crystal & symmetry & case & method & remark & result & measured \\
\hline
Y$_{6}$C$_{2}$N & C2/m & - & LDA & - & density of states within about 0.2 eV of the Fermi energy 0.922 states/eV per atom & - \\
VMnGaC & P6$_{3}$mc & - & OFR2 & - & density of states within about 0.2 eV of the Fermi energy 0.647 states/eV per atom; spin polarisation near the Fermi level 4.81 %; largest local magnetic moment (spin contribution) 1.893 μB & - \\
NbNi3 & P63/mmc & - & PBEsol & - & density of states within about 0.2 eV of the Fermi energy 0.556 states/eV per atom & - \\
Mn$_{3}$Fe$_{3}$Pt$_{2}$Ni$_{2}$ & P4mm & at 3 GPa & PBEsol & - & density of states within about 0.2 eV of the Fermi energy 0.824 states/eV per atom; spin polarisation near the Fermi level -5.11 %; largest local magnetic moment (spin contribution) 3.472 μB & - \\
Sc$_{3}$InO & Pm$\bar{3}$m & +0.5% uniaxial strain along [111] & r²SCAN & - & density of states within about 0.2 eV of the Fermi energy 0.664 states/eV per atom; strain energy per atom 0.213 meV per atom; uniaxial stress (+ tensile, − compressive) 0.867 GPa & - \\
CoPd$_{2}$AuIn$_{2}$ & P$\bar{4}$m2 & - & LDA & - & density of states within about 0.2 eV of the Fermi energy 1.157 states/eV per atom; spin polarisation near the Fermi level -74.20 %; largest local magnetic moment (spin contribution) 1.267 μB & - \\
Y$_{3}$Au$_{2}$Pd$_{3}$ & P$\bar{6}$2m & - & r²SCAN & - & density of states within about 0.2 eV of the Fermi energy 0.392 states/eV per atom & - \\
Nb$_{2}$Mo$_{2}$CN$_{3}$ & P3m1 & at 6 GPa & r²SCAN & - & density of states within about 0.2 eV of the Fermi energy 0.366 states/eV per atom & - \\
niobium(IV) fluoride & I4/mmm & - & vdW-DF3-opt1 & - & density of states within about 0.2 eV of the Fermi energy 0.660 states/eV per atom & - \\
ScNiGa$_{5}$ & P4/mmm & - & mBEEF & - & density of states within about 0.2 eV of the Fermi energy 0.354 states/eV per atom & - \\
Ti$_{6}$Sc$_{2}$N & P$\bar{3}$m1 & - & r²SCAN+SOC & doubtful: the average over energy may be far from the value at the Fermi level itself, and can even change the other way & density of states within about 0.2 eV of the Fermi energy 0.952 states/eV per atom & - \\
Ta$_{5}$Sb & P$\bar{6}$2m & - & AM05 & - & density of states within about 0.2 eV of the Fermi energy 0.955 states/eV per atom & - \\
Re$_{5}$Ga & Cmmm & on the lattice of Mn5Ga & PBEsol+SOC & - & density of states within about 0.2 eV of the Fermi energy 0.588 states/eV per atom & - \\
TaPtS4 & P2/m & at 1 GPa & r²SCAN & - & density of states within about 0.2 eV of the Fermi energy 0.532 states/eV per atom & - \\
MnCo2Si & Fm-3m & on the lattice of MnRh2Si & TPSS & - & density of states within about 0.2 eV of the Fermi energy 0.404 states/eV per atom; Fermi-surface average of v$_{F}$ 4.267 10⁵ m/s; spin polarisation near the Fermi level 84.11 %; largest local magnetic moment (spin contribution) 3.183 μB & unstrained MnCo2Si (Heusler, Fm-3m): ordered moment = 3.57 μB (for Mn) \\
YTiPd$_{6}$ & Pmm2 & - & HSE06 & - & density of states within about 0.2 eV of the Fermi energy 0.285 states/eV per atom & - \\